Computed values

Formula & Space group & Case & Theory & Remark & Result \\
\hline
a-InGaZnO (In:Ga:Zn = 2:2:1) & - & H atom (of a hydroxyl; nearest O at 0.977 and 1.81 Å; its O has In at 2.09 Å (which has 5 O), In at 2.28 Å (6 O)) at interstitial H (charge +1; as a hydroxyl; nearest metals In at 2.4 Å, In at 2.6 Å, Ga at 2.7 Å, In at 3.1 Å and In at 3.3 Å) & HSE06 on r2SCAN geometries & such values missed their lab check, which had only other elements; a learned potential made the glass; includes a lasting rearrangement of the glass & C_Q(²H) 0.261 MHz; electric field gradient asymmetry parameter 0.05 \\
gas-phase dissociative ionization e⁻ + W(NMe2) → W + NMe2⁺ + 2 e⁻ & - & - & CCSD(T)//ωB97X-D3(BJ) & not checked against measurements; includes a large, rough spin-orbit shift; a ground state's spin is unsure; the ion is taken intact, though it has a lower isomer & 0 K thermochemical limit for the reaction 12.51 eV \\
elementary step Ta(NH3)I2* → Ta(NH2)I2* + H* on the N-terminated (10-11) surface of ε-phase TaN & - & - & rev-vdW-DF2 & the barrier may be too low, as DFT didn't follow the whole path; the barrier may be far too high, as the path may not begin at the reactant's lowest pose & d(N–H) at the transition state for the bond being cleaved 1.42 Å; magnitude of the imaginary frequency at the transition state in the rigid-slab approximation 1266 cm^-1; q_Bader(ads) at the TS -0.22 e; ZPE correction to the forward barrier -0.17 eV \\
NH* dissociation to H* and N* on the Ru(0001) surface & - & - & optB88-vdW//rev-vdW-DF2 & not checked against measurements & reaction energy for separately adsorbed reactants and products -0.13 eV \\
Co(0001) with adsorbed SiH(CH3)3 & - & - & rev-vdW-DF2 & some starts fell apart, so it may be short-lived & change in zero-point energy upon adsorption -0.02 eV; adsorbate net charge from Bader charge analysis -0.04 e; adsorbate-induced work function change, one adsorbate per 0.85 nm² -0.15 eV; upper end of the adsorbate's harmonic vibrational spectrum 3014 cm^-1 \\
gaseous In(NHMe)⁻ & - & doublet, anion of: (methylamido)indium & ωB97X-D3(BJ) & more diffuse functions might bind the anion more & In-N internuclear distance 2.124 Å \\
amorphous SiO2 with 4.1 OH per 100 Å² of surface & - & bis(cyclopentadienyl)dihydridomolybdenum adsorbed on a full inhibitor layer of bis(dimethylamino)dimethylsilane (bound by SiMe2(NMe2)2 + H* → SiC4H12N* + C2H7N; 2.1 per nm²), less one molecule per cell,, 1.45 nm² surface unit cell, gas-phase pressure of 10 Pa & transition-state theory on r2SCAN+rVV10 & not checked against measurements; one patch of a glass that a learned potential made; the reference layer relaxed to a lower form; the slab has a lower form; with estimated vibrations & log₁₀ of the equilibrium fractional surface coverage of the undissociated molecule at 250 °C, reactions excluded -6.8 \\
SiBr4 adsorbate on a bare α-Al2O3(0001) slab & - & molecular adsorption, coverage 0.73 nm⁻² & RPBE-D3//r2SCAN+rVV10 & not checked against measurements; at best metastable, as a reacted form is lower in r2SCAN+rVV10 & electronic adsorption energy ΔE_ads, exothermic negative -0.74 eV \\
freestanding ZrO2 membrane with (110) faces and 7 cation layers, derived from the monoclinic P21/c polymorph & - & pristine surface & one-shot HSE06 on r2SCAN+rVV10 orbitals and geometries & this method missed its lab check; the k-mesh can miss a band edge & ionization energy from the bulk VBM at the surface with the higher vacuum level 6.91 eV; bulk-referenced IP of the surface with the lower vacuum energy 6.85 eV \\
Mo & Im-3m & [01-1] step (for a miscut toward (111)) on the (211) surface, unreconstructed, monatomic step, from vicinal (855), terrace width 11.7 Å & DFT-PBEsol & - & reduction in step energy per period due to relaxation 89 meV; number of extra broken bonds per step period relative to the terraces (3.25 Å cutoff) 1.33; repeat distance along the step 4.42 Å; h_step 1.28 Å \\
formation of [TeO2(OH)2]²⁻ and H⁺ from [TeO2(OH)]⁻ and H2O in water & - & - & LC-ωPBE-D3(BJ)/SMD//B3LYP-D4 with no outer waters and a literature proton hydration energy & the same calculation in ωB97M-V/SMD missed its lab check; the method's mean absolute error on like measurements is 4.1 log units & pKa value at 25 °C 22.1 \\
one Mo atom on free-standing monolayer 1H-WSe2 with O in place of one Se of the upper face & - & where it lands from above & r2SCAN+rVV10 & - & QB(Mo) 0.42 e; Hirshfeld spin population of Mo, N↑ − N↓ 5.03 μB; spin moment of the whole cell (N↑ − N↓) 6 μB; shortest molybdenum–oxygen distance 2.42 Å; shortest molybdenum–selenium distance 2.98 Å; shortest molybdenum–tungsten distance 3.48 Å \\
Al-Sc compound Al3Sc & Pm-3m & randomly distributed O interstitials, 12.0 defects per 100 lattice sites, static lattice, directionally averaged & PBEsol + Kubo-Greenwood & not checked against measurements & residual electrical resistivity 152 μΩ-cm; specific residual resistivity of the defects ρ0/c 13 μΩ cm per % of sites \\
scission of SiHCl2* into SiHCl* and Cl* on the (100) face of the δ phase of Ni2Si terminated by Ni (axes b < a < c) & - & - & r2SCAN+rVV10//rev-vdW-DF2 & the same calculation in rev-vdW-DF2 missed its lab check & forward barrier Ea,fwd, referenced to the adsorbed reactant 0.26 eV \\
Langmuir–Hinshelwood step cyclo[C(CH2)CHCHCHCH](a) + O(a) → cyclo[C(CH)CHCHCHCH](a) + OH(a) over Ir(211) & - & - & RPBE//rev-vdW-DF2 & - & barrier height from the separately adsorbed reactants 1.90 eV \\
gaseous SiH2Me & - & name: dihydrido(methyl)silicon & binary-encounter-Bethe (BEB) theory on Hartree-Fock orbitals with an ωB97M-V threshold & not checked against measurements & total electron-impact ionization cross section at 10 eV 0.343 Å²; total electron-impact ionization cross section at 12 eV 0.661 Å²; total electron-impact ionization cross section at 15 eV 1.48 Å²; total electron-impact ionization cross section at 20 eV 3.24 Å²; total electron-impact ionization cross section at 30 eV 5.61 Å²; total electron-impact ionization cross section at 50 eV 7.19 Å² \\
gas-phase reaction Ga(OiPr) → GaH + Me2CO & - & - & ωB97M-V//PBE0-D3(BJ) & not checked against measurements & reaction enthalpy ΔHr at T = 298 K 175.8 kJ/mol; ΔG_rxn at 298 K and 1 bar 133 kJ/mol; ΔG_rxn at 500 K and 1 bar 103 kJ/mol; ΔG_rxn at 700 K and 1 bar 73 kJ/mol \\
a-InGaZnO4 (cooling rate 3 K/ps) & - & Ga atom (bonded to 4 O; 3.87 Å from the defect) (the higher in shift of 2 such) at interstitial H (charge -1; as H on metal; nearest metals Zn at 1.8 Å, In at 1.9 Å, Zn at 2.5 Å, In at 3.4 Å and Zn at 3.5 Å) & DFT (r2SCAN) & not checked against measurements; a learned potential made the glass; usually not the lowest form at this charge; includes a lasting rearrangement of the glass; without the cell's charged background, about 0.2 eV higher per unit of positive charge; with the core hole its sign may differ & initial-state Ga 1s binding energy relative to the average for gallium in the defect-free film 0.10 eV; change in the atom's initial-state Ga 1s binding energy on introducing the defect 0.10 eV \\
bare silicon (100) with p(2×2) dimer buckling & - & one impact of a neutral 25 eV H atom, perpendicular incidence, nominal impact point 0.1 Å from the topmost Si, incidence axis 0.10 Å from Si in the top layer and 1.82 Å from Si 1.4 Å below that layer, Ts = 0 K & DFT (r2SCAN) & not checked against measurements; the pseudopotentials make the closest collision's repulsion too low; one trajectory, not a mean; too near zero to tell its sign & lasting change in total energy on going from the undisturbed target and free incident particle to the relaxed target plus any departed particles at rest 0.01 eV \\
one Co atom on free-standing monolayer h-BN with a six-atom hole (one ring) & - & - & r2SCAN+rVV10 & this method missed its lab check & E_ads at the most favorable site, referenced to the isolated atom, positive for binding 4.87 eV; most favorable site energy measured from bulk cobalt 0.02 eV; most favorable site energy, adatom on the perfect sheet as reference -4.12 eV \\
the reaction Ti(N(CH3)2)Cl2* → TiCl2* + N(CH3)2* on N/Ti-terminated TiN(100) & - & - & harmonic transition-state theory on optB88-vdW//rev-vdW-DF2 & the same calculation in rev-vdW-DF2 missed its lab check on barriers & log10 kf(200 °C) in s⁻¹ -3.9; log10 kf(300 °C) in s⁻¹ -1.0; log10 kf(400 °C) in s⁻¹ 1.1; log10 of the reverse rate coefficient in s⁻¹ per surface site at 300 °C, for unit coverages of the reacting species 6.1 \\
a-InGaZnO (In:Ga:Zn = 10:1:1) & - & O atom (bonded to 4 In; 2.96 Å from the defect) (the lower in coupling of 2 such) at an O vacancy (charge 0; the missing O was bonded to 3 In; nearest metals In at 1.7 Å, In at 2.1 Å, In at 2.1 Å, In at 3.1 Å and In at 3.6 Å) & LAK on r2SCAN geometries & such values missed their lab check; a learned potential made the glass; the sign means little, as η is near 1 & oxygen-17 quadrupolar coupling C_Q -1.24 MHz \\
gaseous TaEtCl⁺ & - & triplet, rearranged, cation of: chloro(ethyl)tantalum & r2SCAN-D4//ωB97X-D3(BJ) & the singlet is spin-contaminated, so the true gap is probably about twice this & triplet-to-singlet electronic energy change 0.15 eV \\
gaseous SnCl3(OiPr) & - & name: trichloro(isopropoxo)tin & binary-encounter-Bethe (BEB) theory on Hartree-Fock orbitals with an ωB97M-V threshold & not checked against measurements & total electron ionization (EI) cross-section maximum 20.7 Å²; electron impact energy at maximum σ_ion 76 eV \\
the reaction Mo(NH2)(CO)2* → Mo(NH)(CO)2* + H* on Mo/N-terminated β-Mo2N(001) & - & - & r2SCAN+rVV10//rev-vdW-DF2 & the same calculation in rev-vdW-DF2 missed its lab check; the surface itself rearranges & forward barrier Ea,fwd, referenced to the adsorbed reactant 1.97 eV \\
the transition state of the gas-phase ligand exchange Rh(CH2CHCH2)3 + AlH(CH3)2 → RhH(CH2CHCH2)2 + Al(CH2CHCH2)(CH3)2 & - & singlet path, step 1 of 2 & ωB97X-D3(BJ) & - & distance between the Al and C atoms that become bonded in the reaction 2.16 Å; Mayer bond index of the Al-C bond that the reaction creates 0.61 \\
TaH2 & Fm-3m & - & rev-vdW-DF2 & not checked against measurements & harmonic-phonon reaction enthalpy for formation from solid Ta and H2 gas (298 K, 1 bar) -0.069 eV/atom \\
polar orthorhombic (Pca21) Hf0.5Zr0.5O2 with Ge on 6.25% of the cation sites & - & clamped to the polar phase's (001) plane at +2% biaxial strain, in its own lowest orientation, one quasi-random Hf15Zr15Ge2O64 cell & HSE06 on r2SCAN+rVV10 geometries & not checked against measurements & energy above the polar Pca2_1 film -13.2 meV per formula unit \\
2H-WS2 & - & S-site C, 2H polytype, at the measured lattice, charge 0, atom: W with 1 C at 2.02 Å and 5 S at 2.41 to 2.44 Å, 2.0 Å from the defect & r2SCAN ΔSCF & such values missed their lab check, which had only other elements & W 4f core-level shift (CLS) referenced to the ideal bulk crystal -0.20 eV; initial-state component of the tungsten 4f XPS chemical shift, referenced to the defect-free host -0.22 eV; ΔEB(W 4f) due to final-state effects (vs. the pristine host) 0.02 eV \\
reaction Rh(EtCp)(chd)* → Rh(cyclo[C(CHCH3)CHCHCHCH])(chd)* + H* on Rh(111) precovered with 10.2 H per nm² & - & 1.57 nm² cell, chd: 1,3-cyclohexadiene & harmonic transition-state theory on RPBE//rev-vdW-DF2 & may be too fast, as any rise to the separated fragments isn't counted; the reactant is unbound in this method, so this means little & log10 kf(200 °C) in s⁻¹ 4.6; log10 kf(300 °C) in s⁻¹ 6.1; log10 kf(400 °C) in s⁻¹ 7.1 \\
gaseous Ir(OAc)3 & - & - & PBE0-D3(BJ) & - & interatomic distance between the central iridium atom and the oxygen atom of the ligand 2.060 Å; intrinsic atomic orbital (IAO) charge of the central Ir atom 1.18 e; Bader charge of the central Ir atom 1.48 e \\
nitrogen substituting for oxygen in amorphous indium gallium zinc oxide (In:Ga:Zn = 2:1:2) & - & on O site, pre-defect bond distances to Ga/Zn/In = 1.80/1.96/2.10 Å & HSE06 (relaxed in HSE06) & a learned potential made the glass; not checked against measurements, and a related check on crystals missed; one site in one model & ΔE_rxn of O vacancy filling (½N2 reference, charge 0 → -1, EF = EC, negative when favored) 0.86 eV; ΔE_rxn of O vacancy filling (½N2 reference, charge +2 → -1, EF = EC, negative when favored) 0.31 eV \\